Calculated properties

AgIn3Sb2Te2 (Cmm2), (111) surface by r2SCAN+rVV10 => surface energy σ 0.48 J/m2
LaBiSe (P4/nmm), (111) surface by r²SCAN => surface energy σ 0.52 J/m2
BaPd₃In₂ (P6/mmm, No. 191), (11-21) facet by r²SCAN (remark: perhaps lowered by a distortion) => surface energy σ 0.91 J/m2
Zn₂Ge₃O₈ (P4₃32, No. 212), (100) facet by r²SCAN (remark: may be polar) => surface energy σ 1.76 J/m2
ScRhSi₂ (Pnma, No. 62), (110) facet by r²SCAN => surface energy σ 1.82 J/m2
Sr₂Cu₃Ge₅ (Ibam, No. 72), (101) facet by r²SCAN => surface energy σ 0.74 J/m2
Ni₁₅CuSi₂₄ (P3m1, No. 156), (10-10) facet, treated as non-magnetic by r²SCAN => surface energy σ 1.58 J/m2
SmZrPt₆ (P4/mmm, No. 123), (001) facet by r²SCAN => surface energy σ 1.83 J/m2
ordered Sr₀.₅Ca₀.₅O₂ (C2/m, No. 12), (10-1) facet by r²SCAN => surface energy σ 0.27 J/m2
Ta₇Mo₅ (P4/mmm, No. 123), (112) facet by r²SCAN => surface energy σ 2.99 J/m2
Y₂HfO₅ (Cmcm, No. 63), (011) facet by r²SCAN => surface energy σ 1.13 J/m2
YIr₂In₇ (I4/mmm, No. 139), (001) facet by r2SCAN+rVV10 => surface energy σ 1.11 J/m2
Rh₂NbGa (I4/mmm, No. 139), (110) facet by r²SCAN => surface energy σ 2.37 J/m2
RuIn₃Al₈Sb₁₂ (P1, No. 1), (100) facet by r2SCAN+rVV10 => surface energy σ 0.78 J/m2
B2 FeCo, (210) facet by r²SCAN => surface energy σ 2.94 J/m2
TaRu2 (Pnma), (210) surface by r²SCAN => surface energy σ 2.72 J/m2